Calculated properties

Q: What does RPBE ΔSCF on r2SCAN+rVV10 geometries give for a Cl atom (bonded to 3 Mo of the surface) of reacted ClF3 (split into Cl (on Mo) and 3 × F (on Mo)) on half-monolayer (2×1) phase of O in triply coordinated sites on Mo(110) (coverage 0.89 per nm²) (remark: not checked against measurements; other products may be lower)?
A: The XPS chemical shift of Cl 2p3/2 vs. Cl bonded to 3 F in ClF3(g) (adsorbate-free surface work function added) is -8.82 eV.

Task: estimate the r2SCAN ΔSCF on r2SCAN+rVV10 geometries result for a Cl atom (bonded to Ta) of intact adsorbed TaCl5 on pristine ruthenium (0001) substrate (coverage 0.99 per nm²) (remark: not checked against measurements; a charge-transfer final state, so the main line may lie higher).
Answer: ΔE_B(Cl 2p3/2) + Φ(adsorbate-free surface), relative to the average over 5 Cl bonded to Ta in gaseous TaCl5 -3.19 eV and final-state (screening) part of the Cl 2p3/2 shift (relative to Cl bonded to Ta in gaseous TaCl5, a mean over 5 such atoms, after adding the adsorbate-free surface's work function) -1.97 eV

Task: estimate the PBEsol ΔSCF on r2SCAN+rVV10 geometries result for a Cl atom (bonded to Hf of the surface) of reacted SiMe2Cl2 (split into C2H6ClSi (on O) and Cl (on Hf)) on amorphous HfO2 with 6.7 OH per nm² (coverage 0.84 per nm²) (remark: not checked against measurements; one small patch, and a learned potential made the glass; other products may be lower).
Answer: core-level Cl 2p3/2 binding-energy shift (relative to Cl bonded to Si in gaseous SiMe2Cl2) -2.96 eV

Q: What does r2SCAN ΔSCF on r2SCAN+rVV10 geometries give for a Cl atom (bonded to B, and to Al of the surface; one of 2 alike) of intact adsorbed BCl3 on clean amorphous Al2O3 (coverage 0.90 per nm²) (remark: not checked against measurements; one small patch, and a learned potential made the glass; at best metastable, as a reacted form is lower; a bond of the surface opens)?
A: The chemical shift ΔE_b of the chlorine 2p3/2 binding energy relative to chlorine bonded to boron in BCl3 vapour is -1.34 eV, the initial-state component of the Cl 2p3/2 binding energy shift with respect to Cl bound to B in gaseous BCl3 is -0.10 eV and the Cl 2p3/2 BE shift due to final-state effects, referenced to Cl bound to B in BCl3 vapor is -1.24 eV.

Q: What does HSE06 ΔSCF on r2SCAN+rVV10 geometries give for a Cl atom (bonded to Mo) of intact adsorbed MoO2Cl2 on hydroxylated anatase TiO2(001) slab with 4.7 terminally bound OH per nm² of surface (coverage 0.78 per nm²) (remark: not checked against measurements; the real surface's full reconstruction is left out)?
A: The chemical shift ΔE_b of the chlorine 2p3/2 binding energy relative to chlorine bonded to molybdenum in MoO2Cl2 vapour is -1.49 eV.

Q: What does PBEsol ΔSCF on r2SCAN+rVV10 geometries give for a Cl atom (in Cl5Si2; bonded to Si; accepting an H bond from O) of the adsorbed product of the step O-H* + Si2Cl6 → O-Si(SiCl3)Cl2* + HCl (SiCl3 = trichlorosilyl) on hydroxylated cubic bixbyite In2O3(111) (3.4 bridging OH/nm²) (coverage 0.56 per nm²) (remark: not checked against measurements; the product may have lower forms)?
A: The chemical shift ΔE_b of the chlorine 2p3/2 binding energy relative to chlorine bonded to silicon in Si2Cl6 vapour is -3.74 eV.

Q: What does r2SCAN ΔSCF on r2SCAN+rVV10 geometries give for a Cl atom (bonded to Zr, and to 3 W of the surface) of intact adsorbed ZrCl4 on pristine tungsten (110) substrate (coverage 0.88 per nm²) (remark: not checked against measurements; partly dissociated, with a bond stretched by over 18%)?
A: The Cl 2p3/2 binding energy shift relative to Cl bonded to Zr in gas-phase ZrCl4 (work function of the adsorbate-free surface added) is -1.41 eV, the Cl 2p3/2 BE shift, initial-state part (adsorbate-free surface WF added, reference: Cl bonded to Zr in gas-phase ZrCl4) is 1.48 eV and the electronic relaxation part of the work-function-corrected chlorine 2p3/2 XPS shift vs. Cl attached to Zr in ZrCl4 vapour (Φ of the adsorbate-free surface added) is -2.89 eV.

Q: What does RPBE ΔSCF on r2SCAN+rVV10 geometries give for a Cl atom (bonded to C; one of 2 alike) of intact adsorbed CCl4 on bare Cu(111) (coverage 1.14 per nm²) (remark: not checked against measurements; at best metastable, as a reacted form is lower; a charge-transfer final state, so the main line may lie higher)?
A: The Cl 2p3/2 binding energy shift relative to Cl bonded to C in gas-phase CCl4 (work function of the adsorbate-free surface added) is -2.15 eV.

Task: estimate the HSE06 ΔSCF on r2SCAN+rVV10 geometries result for a Cl atom (bonded to Si, and to Zr of the surface; accepting an H bond from O) of intact adsorbed Si(nPr)Cl3 on hydroxylated (-111) surface of monoclinic ZrO2 with 4.5 bridging OH groups per nm² (coverage 0.75 per nm²) (remark: not checked against measurements; partly dissociated, with a bond stretched by over 18%; at best metastable, as a reacted form is lower; a bond of the surface opens).
Answer: core-level Cl 2p3/2 binding-energy shift relative to Cl bonded to Si in gaseous Si(nPr)Cl3 -2.52 eV

Q: What does r2SCAN ΔSCF on r2SCAN+rVV10 geometries give for a Cl atom (in Cl5Si2; bonded to Si; one of 5 alike) of reacted Si2Cl6 (split into Cl5Si2 (on P) and Cl (on In)) on clean (110) surface of InP (coverage 0.68 per nm²) (remark: not checked against measurements; other products may be lower)?
A: The chemical shift ΔE_b of the chlorine 2p3/2 binding energy relative to chlorine bonded to silicon in Si2Cl6 vapour is -1.54 eV, the initial-state component of the Cl 2p3/2 binding energy shift with respect to Cl bound to Si in gaseous Si2Cl6 is 0.02 eV and the Cl 2p3/2 BE shift due to final-state effects, referenced to Cl bound to Si in Si2Cl6 vapor is -1.56 eV.

Task: estimate the PBEsol ΔSCF on r2SCAN+rVV10 geometries result for a Cl atom (bonded to Si, and to Ir of the surface) of intact adsorbed SiCl2 on (2×2) phase of fcc-site O on Ir(111) at 1/4 ML coverage (coverage 0.98 per nm²) (remark: not checked against measurements; a bond of the surface opens).
Answer: Cl 2p3/2 binding energy shift relative to Cl bonded to Si in gas-phase SiCl2 (work function of the adsorbate-free surface added) -1.67 eV

Q: What does PBEsol ΔSCF on r2SCAN+rVV10 geometries give for a Cl atom (bonded to 3 Rh of the surface; one of 2 alike) of reacted MoOCl4 (split into Cl2MoO (on Rh) and 2 × Cl (on Rh)) on bare Rh(111) (coverage 1.01 per nm²) (remark: not checked against measurements; other products may be lower)?
A: The Cl 2p3/2 binding energy shift relative to Cl bonded to Mo in gas-phase MoOCl4 (work function of the adsorbate-free surface added) is -1.81 eV.

Task: estimate the PBEsol ΔSCF on r2SCAN+rVV10 geometries result for a Cl atom (in ClH2Si; bonded to Si) of reacted SiH2Cl2 (split into ClH2Si (on Si) and Cl (on Si)) on bare Si(111), with adatoms and rest atoms (2×2) (coverage 0.65 per nm²) (remark: not checked against measurements; the real surface's full reconstruction is left out; other products may be lower).
Answer: chemical shift ΔE_b of the chlorine 2p3/2 binding energy relative to chlorine bonded to silicon in SiH2Cl2 vapour -2.06 eV

Task: estimate the PBEsol ΔSCF on r2SCAN+rVV10 geometries result for a Cl atom (bonded to Si, and to Al of the surface; one of 2 alike) of intact adsorbed SiH2Cl2 on AlN(0001) with 75% F coverage relative to the top-layer Al sites (coverage 1.00 per nm²) (remark: not checked against measurements; the slab has an unscreened polarization field; at best metastable, as a reacted form is lower; a bond of the surface opens).
Answer: chemical shift ΔE_b of the chlorine 2p3/2 binding energy relative to chlorine bonded to silicon in SiH2Cl2 vapour 0.32 eV

Task: estimate the PBEsol ΔSCF on r2SCAN+rVV10 geometries result for a Cl atom (bonded to Si, and to Ni of the surface) of intact adsorbed SiMe2Cl2 on clean NiSi(010) (Pnma setting, b the shortest axis) (coverage 0.89 per nm²) (remark: not checked against measurements; the thin slab distorts; the surface is metastable, as it has a lower form; at best metastable, as a reacted form is lower).
Answer: core-level Cl 2p3/2 binding-energy shift (relative to Cl bonded to Si in gaseous SiMe2Cl2, after adding the adsorbate-free surface's work function) -0.74 eV

Task: estimate the RPBE ΔSCF on r2SCAN+rVV10 geometries result for a Cl atom (bonded to 3 Ta of the surface) of the adsorbed product of the step WCl5 → WCl4* + Cl* on pristine tantalum (110) substrate (coverage 0.81 per nm²) (remark: not checked against measurements; the product may have lower forms).
Answer: Cl 2p3/2 binding energy shift relative to Cl bonded to H in gas-phase HCl (work function of the adsorbate-free surface added) -2.90 eV